Calculated properties

ScLaZnIn (F4̄3m, No. 216) was studied in MACE-MPA-0 (machine-learned potential), where its volume equals 25.1 Å³ per atom.